Computed values

With r2SCAN+rVV10, we obtain for a silver-on-iridium substitution in tetragonal Ti4MnIr (P4/mmm, no. 123) (1 in 4) a substitutional energy of 2.4 eV.

With r2SCAN+SOC, we obtain for a platinum-on-gallium substitution in SC16 GaAs (Pa-3, no. 205) (1 in 32) (remark: doubtful: it includes the strain energy of another functional's geometry) a substitutional energy of 1.1 eV.

With PET-OMat-S (machine-learned potential), we obtain for a copper-on-vanadium substitution in L12 VRh3 (1 in 8) a substitutional energy of 1.7 eV.

Calculations on a rhodium-on-cobalt substitution in cubic Mn2CoGe (F-43m, no. 216) (1 in 8) with r2SCAN (remark: doubtful: the cells may be in different spin or electronic states, so their differences needn't come from the stated change) yield a substitutional energy of -1.7 eV.

Calculations on As substituting for S (site 3 of 3) in TiSn3S7Se (R3m) (1 in 14) with LDA yield a substitutional energy of 1.4 eV.

Calculations on a lead-on-bismuth substitution in tetragonal BaPd4Bi2 (P42/mnm, no. 136) (1 in 8) with PBEsol yield a substitutional energy of 0.2 eV.

With PET-OMat-S (machine-learned potential), we obtain for a sodium-on-niobium substitution in hexagonal Nb3Te4 (P63/m, no. 176) (1 in 18) a substitutional energy of 0.8 eV.

Calculations on a lutetium-on-lanthanum substitution in double perovskite NaLaFeWO6 (1 in 4) with optB88-vdW (remark: doubtful: it includes the strain energy of another functional's geometry) yield a substitutional energy of 0.7 eV.

With r2SCAN, we obtain for a bismuth-on-germanium substitution in wurtz-stannite Ag2CdGeS4 (1 in 4) a substitutional energy of 1.6 eV.

Calculations on an antimony-on-germanium substitution in tetragonal Zr5TaGe4 (P4/m, no. 83) (1 in 12) with PET-MAD-S 1.6 (machine-learned potential) yield a substitutional energy of 0.7 eV.

With PBEsol, we obtain for a tin-on-aluminum substitution in rhombohedral LuAlB2O6 (R-3, no. 148) (1 in 4) a substitutional energy of 6.0 eV.

With PBEsol, we obtain for a gold-on-rhodium substitution in tetragonal TiRhCo2 (P4/mmm, no. 123) (1 in 8) a substitutional energy of 0.5 eV.

With r2SCAN, we obtain for a gallium-on-mercury substitution in monoclinic Ag2HgSnSSe3 (Cm, no. 8) (1 in 4) a substitutional energy of -0.5 eV.

With HSE06, we obtain for a gadolinium-on-thorium substitution in tetragonal ThRh4B4 (P42/nmc, no. 137) (1 in 4) a substitutional energy of 0.4 eV.

With PET-MAD-S 1.6 (machine-learned potential), we obtain for a phosphorus-on-antimony substitution in cubic CoZnSb (F-43m, no. 216) (1 in 8) a substitutional energy of -0.5 eV.

With MACE-MPA-0 (machine-learned potential), we obtain for an iridium-on-rhodium substitution in tetragonal BaRh2P2 (I4/mmm, no. 139) (1 in 10) a substitutional energy of 0.3 eV.

Calculations on Co substituting for Au in CaYAuSeTe2 (Cmcm) (1 in 6) with PBEsol yield a substitutional energy of 0.7 eV.

With HSE06, we obtain for a sulfur-on-phosphorus substitution in rhombohedral Rh4SiP (R-3m, no. 166) (1 in 4) (remark: doubtful) a substitutional energy of 1.3 eV.

Calculations on Ta substituting for Hf (next to 6 N) in Hf2VCN2 (P3m1) (1 in 8) with PBEsol (remark: doubtful: the cells may differ in a second way, such as a distortion that only some of them made, so their differences needn't come from the stated change) yield a substitutional energy of 1.5 eV.

Calculations on a cobalt-on-nickel substitution (site 2 of 3) in rhombohedral Ba6Ni5O15 (R32, no. 155) (1 in 5) with PBEsol yield a substitutional energy of -0.8 eV.

With BEEF-vdW, we obtain for Ru substituting for Fe in ScMnFe4 (F-43m) (1 in 16) (remark: doubtful: it includes the strain energy of another functional's geometry) a substitutional energy of -0.3 eV.

With r2SCAN, we obtain for a tin-on-arsenic substitution in monoclinic In5N2PAs2 (Cm, no. 8) (1 in 6) a substitutional energy of 1.7 eV.

With PET-OMAD-S (machine-learned potential), we obtain for Ge substituting for As (site 2 of 4) in BaIn2As2 (P2/m) (1 in 16) a substitutional energy of 0.9 eV.

With HSE06, we obtain for a selenium-on-tellurium substitution in orthorhombic ordered ZnS0.75Te0.25 (Amm2, no. 38) (1 in 4) (remark: doubtful: it includes the strain energy of another functional's geometry) a substitutional energy of -0.9 eV.